Simulation summary

Calculations on InPt7 (Fm-3m) with HSE (remark: without LO-TO splitting) yield a top optical phonon of 202 cm-1.

With PET-OMat-S (machine-learned potential), we obtain for V3WO8 (Cmmm) (remark: without LO-TO splitting) a top optical phonon of 745 cm-1.

Calculations on Zn3PbTe4 (P-43m) with MACE-MPA-0 (machine-learned potential) yield an elastic constant C11 of 35.10 GPa, an elastic constant C12 of 25.90 GPa and an elastic constant C44 of -31.84 GPa.

Calculations on GdPd2Si2 (I4/mmm) with GGA-PBEsol yield a net moment of 1.41 μB/atom.